First-principles data

Calculations on a C40 vanadium disilicide(11-20) slab [No. 181] (thickness t = 7.6 Å) with rMS-RPBEl yield a work function Φ of 4.25 eV. In the lab, VSi2 (P6222) shows a work function of 3.2 eV (298 K).